Task: estimate the r²SCAN+U shifted to the HSE06 gap result for Li₄NiPdO₆ (C2).
Answer: photon energy at which the direct absorption coefficient reaches 1 μm⁻¹ 3.00 eV, computed offset of the absorption onset above the band gap 0.29 eV, photon energy at which the direct absorption coefficient reaches 10 μm⁻¹ 3.10 eV, α_direct at λ = 589 nm 0.00 per μm and limiting efficiency of a 0.5-micrometre-thick solar cell based on the direct absorption spectrum 4.0 %

Task: estimate the r²SCAN shifted to the HSE06 gap result for NaLiCuF4 (Imma).
Answer: photon energy at which the direct absorption coefficient reaches 1 μm⁻¹ 5.36 eV, computed offset of the absorption onset above the band gap 1.17 eV, photon energy at which the direct absorption coefficient reaches 10 μm⁻¹ 5.41 eV, α_direct at λ = 589 nm 0.00 per μm and limiting efficiency of a 0.5-micrometre-thick solar cell based on the direct absorption spectrum 0.0 %